rutile TiO2 in P4_2/mnm, #136, Fe substituting for Ti (Fe_Ti), charge +2, spin 2, about Cs symmetry, nucleus: Ti with 6 O at 1.86 to 2.08 Å, 2.98 Å from the atom with the most spin | PBEsol on HSE06 geometries (remark: not checked against measurements) | ⁴⁷Ti quadrupolar coupling constant 14.0 MHz